[PBEsol ΔSCF on r2SCAN+rVV10 geometries] clean (111) surface of copper, surface Cu atom (bonded to 9 Cu, and to N of the adsorbate; 0.2 Å above the adsorbate-free surface's top heavy atom; one of 4 alike) beside the adsorbed product of the step Ti(NMe2)3* → Ti(NMe2)2* + NMe2* (earlier: Ti(NMe2)4 dissociates at its bond to NMe2), areal coverage of 1.14 per square nanometer (remark: its lab check passed, but had no case like this; the product may have lower forms): Cu 2p3/2 BE (vs. EF, one-point calibration to experiment) = 932.47 eV, copper 2p3/2 core-electron binding energy shift (ΔCEBE) from the same level in the substrate = -0.34 eV